At the r2SCAN+rVV10 with HSE06 band edges level, P63/mmc ZrNi3(10-10) on P-3m1 ZrSe2(0001) (remark: this method failed a lab check: a barrier's change between two metals on one substrate) shows an n-type SBH of 0.14 eV and a p-type SBH of 0.70 eV.
According to r2SCAN with hybrid band edges, an a-B0.7Ca0.3O1.35/4H-SiC gate stack (remark: a learned potential made the glass; this method failed a lab check: barrier for electrons) has a conduction-edge offset (B0.7Ca0.3O1.35 relative to 4H-SiC) of 1.731 eV.
According to r2SCAN+rVV10 with HSE06 band edges, a cubic LuIr2(110) contact to cubic Na2O(110) (remark: this method failed a lab check: a barrier's change between two metals on one substrate) has an n-type SBH of 0.35 eV and a p-type SBH of 3.24 eV.
According to r2SCAN+rVV10 with HSE06 band edges, a hexagonal Ti2AlN(10-10) contact to rhombohedral SrNiF6(11-20) (remark: this method failed a lab check: a barrier's change between two metals on one substrate) has an n-type SBH of 0.49 eV and a p-type SBH of 3.34 eV.